{"formula": "hydroxylated monoclinic ZrO2(-111) with 4.5 bridging OH nm⁻²", "case": "reaction O-H* + Ru(EtCp)2 → O-Ru(EtCp)* + EtCpH (Ru(EtCp)2 = bis(ethylcyclopentadienyl)ruthenium) at a full inhibitor layer of aniline (bound by aniline + OH* → C6H6N* + H2O; 2.3 per nm²), less one molecule per cell,, 1.33 nm² of surface per supercell", "xc": "ωB97M-V//r2SCAN+rVV10", "remark": "not checked against measurements; the separated products may be too high", "overall energy change of reaction from isolated reactants to isolated products [eV]": 1.63}
{"formula": "a-Si3N4 slab terminated by NH2 (4.3 nm⁻²) and NH (4.3 nm⁻²)", "case": "reaction NH2* + Si(nBu)(OH)3 → C4H11O3Si* + NH3 (Si(nBu)(OH)3 = butyltrihydroxysilane), 1.16 nm² of surface per supercell", "xc": "ωB97M-V//r2SCAN+rVV10", "remark": "not checked against measurements; its edge-sharing tetrahedra may be unusually reactive; one patch of a glass that a learned potential made; the slab has a lower form", "adsorbed-product state energy with respect to the isolated reactants [eV]": -1.81, "overall energy change of reaction from isolated reactants to isolated products [eV]": -1.39, "energy of desorption of the volatile product [eV]": 0.42}
{"formula": "the reaction AlHCl* → AlCl* + H* on Mo(110)", "xc": "r2SCAN+rVV10//rev-vdW-DF2", "remark": "this method puts whole depositions too far uphill", "reaction energy relative to isolated adsorbed species, without coadsorbate interactions [eV]": -0.22}
{"formula": "cleavage of the Hf–N(CH3)2 bond in adsorbed Hf(N(CH3)2)(NH3), yielding Hf(NH3)* + N(CH3)2*, on Hf/N-terminated HfN(100)", "xc": "optB88-vdW//rev-vdW-DF2", "remark": "this method puts whole depositions too far uphill; the program warned about an electronic state", "reaction energy relative to isolated adsorbed species, without coadsorbate interactions [eV]": 0.92}
{"formula": "H transfer from adsorbed SiHCl2 to the Si/Ti-terminated C54-TiSi2(131) surface (unit cell with a < b < c) to give SiCl2* and H*", "xc": "r2SCAN+rVV10//rev-vdW-DF2", "remark": "not checked against measurements", "reaction energy relative to isolated adsorbed species, without coadsorbate interactions [eV]": -0.48}
{"formula": "Si(100)-(2×1), with one H on each dimer atom", "case": "etch step (*Si)2Si(OH)2 + OH(g) → (*Si)Si(OH)3 + *Si• (OH• breaking the Si-Si back bond; once the site has reacted with 1 H2O), 1.18 nm² cell", "xc": "rev-vdW-DF2//r2SCAN+rVV10", "remark": "not checked against measurements", "energy of reaction, separated reactants to product [eV]": -2.60, "reaction energy from the separated reactants to the product, at the best site found [eV]": -2.98}
{"formula": "surface reaction HCl_ads + O_ads → OH_ads + Cl_ads on Cu(111)", "xc": "r2SCAN+rVV10//rev-vdW-DF2", "remark": "not checked against measurements", "reaction energy relative to isolated adsorbed species, without coadsorbate interactions [eV]": -2.01}
{"formula": "bare MgO(100)", "case": "etch step Br2(g) → Br (on 1 Mg) + Br (on 1 O) (Br2 breaking its Br-Br bond), 1.41 nm² cell", "xc": "RPBE//r2SCAN+rVV10", "remark": "not checked against measurements; the product is barely a minimum", "relative energy of the product (separated reactants = 0) [eV]": 0.84}